At the r²SCAN+rVV10 level, Gd,F-codoped polar orthorhombic HfO<sub>2</sub> (Pca2₁) with Gd on 6.25% of cation sites and F on 3.12% of anion sites (stress-free, one quasi-random Hf30Gd2O62F2 cell, uniform polarization reversal with the polar and spacer layers swapping roles) (remark: not checked against measurements) shows an energy difference between the reversed and initial states at fixed dopant positions of 31.4 meV per formula unit and a c-axis spontaneous polarization, half the polarization change on switching of 50.5 μC/cm2. According to r²SCAN molecular dynamics, the recoil ejection of HfF from the surface of OH-covered amorphous HfO<sub>2</sub> (6.7 nm⁻²) whose OH was then replaced by F at 6.7 nm⁻² (kick along the outward normal to the group HfF as a whole with ligands that it shared with its neighbours, which has 4 Hf-O, 2 Hf-F and 1 F-Hf bonds to the surface and whose Hf lies 3.49 Å below the highest atom, 1.19 nm² cell at 0 K, one trajectory after a recoil of 25.7 eV, the departing fragment being the kicked atoms with any ligands that hung on them, less any that have broken away) (remark: a learned potential made the glass) has a height of the departing fragment above its starting position at 237.01 fs of 6.53 Å, a height of the departing fragment above its starting position at 269.33 fs of 7.03 Å and a height of the departing fragment above its starting position at 302.95 fs of 7.52 Å. According to PBEsol on r²SCAN+rVV10 geometries, (0001)-oriented wurtzite-type AlN between Ru(0001) electrodes at zero bias (8 cation planes thick, hcp Ru strained to fit the film, abrupt single-domain model, with 2/3 N added for each outermost cation at its top interface, polarized toward the top interface) (remark: not checked against measurements; sensitive to the k-mesh in the reference capacitor) has a Φ<sub>n</sub>(top interface) − Φ<sub>n</sub>(stoichiometric top interface) of -0.16 eV. At the r²SCAN+rVV10 level, NaCl-type AlN with 12.5% Mg and 4.17% W substitution on the cation sublattice (stress-free, one quasi-random Al40Mg6W2N48 cell) shows an average Bader charge of Al of 2.54 e, an average Bader charge of Mg of 1.72 e, an average Bader charge of W of 2.67 e and an average Bader charge of N of -2.44 e. At the r²SCAN on HSE06 geometries level, F on O's site next to In on Sn's site in rutile SnO2 (space group P42/mnm) (charge +1, spin 1/2, about Cs symmetry, nucleus: Sn with 6 O at 2.01 to 2.18 Å, 2.18 Å from the atom with the most spin) shows a Voronoi atomic spin population ρ of -0.007 electrons. At the r²SCAN level, brittle cleavage parallel to the (111) crystallographic plane of MgAl<sub>2</sub>O<sub>4</sub> (space group Fd-3m) (spinel structure, cut between atomic planes 0.58 Å apart, with Mg outermost on one side and Al on the other) shows a number of broken bonds per unit area of 17.7 per nm² and a longitudinal elastic constant normal to the plane of 412 GPa. At the RPBE//r²SCAN+rVV10 level, the etch step (*N)2(*NH)Si(OH) + H2O(g) → (*N)(*NH)Si(OH)2 + *NH (H2O breaking the Si-N back bond (to *N), with a neighbouring group of the surface as the proton's relay) on NH<sub>2</sub>/NH-terminated a-Si<sub>3</sub>N<sub>4</sub> (4.3 NH<sub>2</sub> nm⁻², 4.3 NH nm⁻²) (at the Si that starts bonded to O at 1.64, N at 1.71, N at 1.79 and N at 1.86 Å, whose 1.86 Å bond breaks, 1.16 nm² cell) (remark: not checked against measurements; its edge-sharing tetrahedra may be unusually reactive; one patch of a glass that a learned potential made; one site of one small amorphous model; the surface is metastable, as it has a lower form) shows a relative energy of the product (separated reactants = 0) of -1.32 eV. According to ωB97M-V/SMD//B3LYP-D4 with no outer waters, the monoanion [TaO(C<sub>2</sub>H<sub>4</sub>NO<sub>2</sub>)<sub>2</sub>(OH)<sub>2</sub>]⁻ in water solution (pentagonal bipyramidal, singlet, ligand bound by 2 amine N and 2 carboxyl O; ligand, in any protonation state: glycinate) has a smallest Ta–O_carboxyl WBI of 0.44, a WBI_max for Ta–O(carboxyl) of 0.46, a WBI of the Ta–N bond to the ligand's amino group of 0.40, a Ta–oxo bond order (Wiberg) of 1.58, a minimum Ta–OH Wiberg bond order of 0.53 and a largest Wiberg index between tantalum and any coordinated OH⁻ of 0.73.